Crystal, System, Functional, Remark, Energy difference relative to the AbBcA BaCcB stacking configuration [meV per unit cell], Interlayer distance between facing atomic planes [Å]
bilayer of α-In2Se3 (fourfold side up) on α-In2Se3 (fourfold side down) midway between AbBcA BaCcB and AbBcA CbAaC stacking, "site letters run upward through the stack, cations lowercase and anions uppercase", optB86b-vdW, "not checked against measurements; a layer's own planes slip at some shifts, so it may keep its form only by symmetry; sensitive to the choice of valence shells", 24.03, 3.080